DFT results

compound; symmetry; case; method; remark; result
a-InGaZnO4 (cooling rate 270 K/ps); -; "In atom (bonded to 5 O; to 6 O without the defect; 2.09 Å from the defect) at an O vacancy holding one H (charge +1; as H on metal; the missing O was bonded to 2 In and 1 Ga; nearest metals Ga at 1.9 Å, In at 2.1 Å, In at 2.5 Å, Ga at 3.5 Å and In at 3.5 Å)"; DFT-r2SCAN; "such values missed their lab check, which had only other elements; a learned potential made the glass"; "¹¹⁵In quadrupole coupling C_Q (eQV_zz/h) 322 MHz; EFG asymmetry parameter η 0.40"
NbCl5/β-Si3N4(0001) with 6.0 NH2 and 6.0 NH per nm²; -; undissociated, 0.67 molecules/nm²; r2SCAN+rVV10; not checked against measurements; adsorption energy E_ads (negative = exothermic) -1.45 eV
short-circuited Ru(0001)/ZrO2(001)/Ru(0001) capacitor with a polar Pca2_1 film; -; hcp ruthenium constrained to the film's in-plane cell, film 8 cationic layers thick, one domain, sharp interfaces, polarization defined against the cubic fluorite parent; r2SCAN+rVV10; "not checked against measurements; the electrode is strained by up to 5.5%"; "zero-field Pz of the mid-film structure (cubic fluorite reference) 59.0 μC/cm2; D-field in the middle of the film 59.6 μC/cm2; out-of-plane strain εzz in the middle of the film (vs. bulk at the same in-plane lattice constants) -0.3 %"
a-SiO2 (4.1 OH/nm²); -; "reaction O-H* + MoO2Cl2 → O-MoO2Cl* + HCl at a full inhibitor layer of 2,2,6,6-tetramethyl-3,5-heptanedione (enol) (bound by Hthd + OH* → C11H19O2* + H2O; 1.4 per nm²), in-plane cell area 1.45 nm², pressure of the gas 10 Pa"; transition-state theory on r2SCAN+rVV10; "not checked against measurements; one patch of a glass that a learned potential made; the reference layer relaxed to a lower form; the slab has a lower form; with estimated vibrations"; "log10 of the site-normalized net reaction rate in s⁻¹ at 250 °C, with competing channels neglected -2.0; log10 of the site-normalized net reaction rate in s⁻¹ at 400 °C, with competing channels neglected -1.6; log10 of the site-normalized net reaction rate in s⁻¹ at 550 °C, with competing channels neglected -1.4"
monoclinic HfO2; P21/c; interstitial Ta, charge -2, spin 1/2, about C1 symmetry, nucleus: Hf with 7 O at 2.09 to 2.26 Å, 2.86 Å from the atom with the most spin; DD-PBE0 on HSE06 geometries; this charge is never the stable one; Voronoi atomic spin population ρ 0.070 electrons
elementary step CCHCC* + * → CHC* + C2* on Ru(10-15); -; -; harmonic transition-state theory on optB88-vdW//rev-vdW-DF2; the same calculation in rev-vdW-DF2 missed its lab check on barriers; "lg(k_fwd/s⁻¹) at 200 °C 6.9; lg(k_fwd/s⁻¹) at 300 °C 8.0; lg(k_fwd/s⁻¹) at 400 °C 8.7; log₁₀(k_−1/s⁻¹), reverse step, per site with θ = 1 for each reacting adsorbate, T = 300 °C -1.2"
clean Mo(110); -; bis(cyclopentadienyl)ruthenium adsorbed, simulation cell cross-section 1.12 nm²; r2SCAN+rVV10; "crowded by its periodic images; the adsorbed molecule has a nearly broken bond"; "change in the cell's dipole moment on adsorption (positive if its positive end points outward) 0.65 e Å; change in work function upon adsorption -1.11 eV; ΔE_ZPE of adsorption -0.24 eV; entropy change upon adsorption within the harmonic approximation, T = 250 °C, p = 1 bar -177 J/(mol K)"
Si; #227; ordered Bi-for-Si substitution (1 per 16 Si sites), cell formula Si15Bi, SG F-43m, charge 0, tensile axis [111], other σij = 0; DFT-r2SCAN; -; "lateral strain in the [1-10] direction at 1% elongation -0.2 %; lateral strain in the [1-10] direction at 2.5% elongation -0.6 %; lateral strain in the [1-10] direction at 5% elongation -1.1 %; lateral strain in the [1-10] direction at 7.5% elongation -1.4 %; lateral strain in the [1-10] direction at 10% elongation -1.6 %; lateral strain in the [1-10] direction at 12.5% elongation -1.8 %"
clean W(110); -; "reaction [C5H4N]* + Ru(tmm)(CO)3 → [C5H4N]Ru(tmm)(CO)2* + CO (Ru(tmm)(CO)3 = tricarbonyl(trimethylenemethane)ruthenium) at a full inhibitor layer of pyridine (bound by pyridine → C5H4N* + ½ H2; 4.7 per nm²), in-plane cell area 1.48 nm², pressure of the gas 10 Pa"; transition-state theory on r2SCAN+rVV10; "not checked against measurements; from a constrained structure, not a true saddle; other bonds change too; the final products' energy is unknown; with estimated vibrations"; "log10 of the site-normalized net reaction rate in s⁻¹ at 150 °C, with competing channels neglected -31.3; log10 of the site-normalized net reaction rate in s⁻¹ at 250 °C, with competing channels neglected -25.9; log10 of the site-normalized net reaction rate in s⁻¹ at 350 °C, with competing channels neglected -22.2"
surface reaction SiCl2OH_ads → SiCl2_ads + OH_ads on Mo3Si(110), Si termination; -; -; harmonic transition-state theory on r2SCAN+rVV10//rev-vdW-DF2; the same calculation in rev-vdW-DF2 missed its lab check on barriers; "lg(k_fwd/s⁻¹) at 200 °C 5.9; lg(k_fwd/s⁻¹) at 300 °C 7.0; lg(k_fwd/s⁻¹) at 400 °C 7.8; log₁₀(k_−1/s⁻¹), reverse step, per site with θ = 1 for each reacting adsorbate, T = 300 °C 9.7"